{"compound": "CsRb3(CN2)2", "space_group": "P-3m1", "method": "DFT-r2SCAN", "mass per unit volume [g/cc]": 3.27, "decomposition energy ΔEd (compound minus competing phases) [meV/atom]": 50, "atomization energy per atom [eV atom⁻¹]": 4.24}